DFT results

| formula | space group | theory | real part of the dielectric constant at a wavelength of 633 nm | imaginary dielectric function ε2(633 nm) |
|---|---|---|---|---|
| trigonal Zn6IrNi2 | P-3m1, #164 | DFT-r2SCAN | -5.9 | 19 |